La4Ag3Zn (space group P4/mmm), at 8 GPa by GGA-PBEsol -> V/N 23.3 Å³/atom
BaCF (space group C2/m), +1.2% biaxial strain in the (001) plane by r²SCAN -> longest Ba bond length in the first coordination shell 2.998 Å, out-of-plane strain normal to (001) -1.080 %
eta-AuSn4 (space group Ccce), +1.6% uniaxial strain along [001] by MS0 -> average DOS within approximately ±0.2 eV of the Fermi level 0.429 states/eV per atom
ZnAlGaSe3Te (space group P1) by PET-OMAD-S (machine-learned potential) -> transverse acoustic velocity v_T in polycrystalline form 2.196 km/s, Θ_D (elastic) 247.5 K
Au2B (space group Pnnm) by vdW-DF-cx -> E_form 0.54 eV/atom
Sn2PbC (space group I-42d) by DFT-LDA -> average DOS within approximately ±0.4 eV of the Fermi level 0.164 states/eV per atom, modulus of rigidity (Hill average) 42.11 GPa, isotropic Young's modulus in the Voigt–Reuss–Hill (VRH) scheme 105.8 GPa, second-order elastic constant C11 118.4 GPa, second-order elastic constant C12 43.33 GPa, second-order elastic constant C13 57.70 GPa
IrCd2 (space group Fm-3m) by DFT-LDA (remark: without LO-TO splitting) -> highest-frequency Γ mode without LO–TO splitting 160 1/cm
Ta2CoAl3 (space group R-3m), at 7.5 GPa by HSE -> average DOS within approximately ±0.2 eV of the Fermi level 0.488 states/eV per atom
Sc3Ru2Rh (space group P-3m1) by optB88-vdW -> average DOS within approximately ±0.4 eV of the Fermi level 0.572 states/eV per atom
GeN (space group Pnnm) by HSE -> calculated smallest valence-to-conduction band gap at the same k-point 2.097 eV
ordered Mg0.25Zn0.75S0.5Te0.5 (space group R3m) by r²SCAN (remark: without LO-TO splitting) -> highest-frequency Γ mode without LO–TO splitting 331 1/cm
CdIn2Se2Te2 (space group C2) by SCAN+rVV10 -> V/N 32.0 Å³/atom
BeGaAlTe4 (space group I-4) by HSE -> calculated smallest valence-to-conduction band gap at the same k-point 2.412 eV
Hf3NbCN3 (space group Immm) by r²SCAN -> E_form -1.58 eV/atom
L21 HfPd2Sn by HSE -> average DOS within approximately ±0.2 eV of the Fermi level 0.298 states/eV per atom, Fermi velocity averaged over the Fermi surface 6.496 10⁵ m/s, modulus of rigidity (Hill average) 24.22 GPa, isotropic Young's modulus in the Voigt–Reuss–Hill (VRH) scheme 69.20 GPa, second-order elastic constant C11 163.0 GPa, second-order elastic constant C12 161.1 GPa
D022 TaPt3 (space group I4/mmm) by MACE-MPA-0 (machine-learned potential) -> modulus of rigidity (Hill average) 113.3 GPa, isotropic Young's modulus in the Voigt–Reuss–Hill (VRH) scheme 301.6 GPa, second-order elastic constant C11 408.7 GPa, second-order elastic constant C12 253.6 GPa, second-order elastic constant C13 235.2 GPa, second-order elastic constant C33 410.8 GPa
PtCu2Al2 (space group P3m1) by PET-MAD-S 1.6 (machine-learned potential) -> E_form -0.49 eV/atom
Ti2ZnSb3 (space group P-4m2) by GGA-PBEsol -> ρ(300 K) 38.4 μΩ-cm
Ni2AuSn2 (space group P3m1) by mBEEF -> V/N 16.6 Å³/atom
Be2Cd3STe4 (space group Imm2), at 8 GPa by GGA-PBEsol (remark: without LO-TO splitting) -> highest-frequency Γ mode without LO–TO splitting 629 1/cm
ordered Cs0.5Rb0.5PF4 (space group C2) by DFT-LDA -> V/N 17.7 Å³/atom
Si7C (space group Cm) by DFT-LDA -> V/N 16.8 Å³/atom
InGaAl2P4 (space group Amm2), +1% biaxial strain in the (001) plane by r²SCAN -> cell length a 3.980 Å, unit-cell parameter b 7.975 Å, c 11.02 Å, density 3.441 g/cm3, avg. NN distance r_NN 2.392 Å, min. Al–1NN distance 2.352 Å
LaAuZnAs2 (space group P3m1) by DFT-LDA -> E_form -0.69 eV/atom
SnHf3CGe3 (space group P3m1) by HISS+SOC -> average DOS within approximately ±0.2 eV of the Fermi level 0.067 states/eV per atom
TiNiPd2 (space group P4/mmm), at 9 GPa by r²SCAN (remark: without LO-TO splitting) -> highest-frequency Γ mode without LO–TO splitting 252 1/cm
Ti2RuSi2 (space group Immm) by GGA-PBEsol -> Θ_D (elastic) 554.6 K
Ca3N2 (space group C2/m) by HSEsol -> calculated smallest valence-to-conduction band gap at the same k-point 2.535 eV [experiment: Ca3N2 (α, anti-bixbyite, Ia-3): band gap = 1.55 eV]
ordered AlP0.4As0.4Sb0.2 (space group I-4m2) by PET-OMat-S (machine-learned potential) -> V/N 23.6 Å³/atom
TiRuRh2 (space group P4/mmm) by HSE -> second-order elastic constant C13 201.0 GPa, second-order elastic constant C33 398.2 GPa, second-order elastic constant C44 179.4 GPa, Poisson's ratio ν_H in the Hill approximation 0.283, longitudinal wave velocity of the polycrystalline aggregate 6.489 km/s, transverse acoustic velocity v_T in polycrystalline form 3.568 km/s
Si4CGe3 (space group P-4m2) by HSE (remark: doubtful: it includes the strain energy of another functional's geometry) -> E_form 0.27 eV/atom
Ni2VPO7 (space group Cm) by r2SCAN+rVV10 -> largest atomic spin magnetic moment 1.682 μB